At the r²SCAN+U level, CuFeAlO$_4$ (space group P4$_1$22) shows a log moment slope with log volume of 0.09 and a hydrostatic bulk modulus of 178 GPa. At the r²SCAN+rVV10 level, La$_4$SnTe$_3$ (space group I4/mmm) shows a formation energy of -1.7 eV per atom.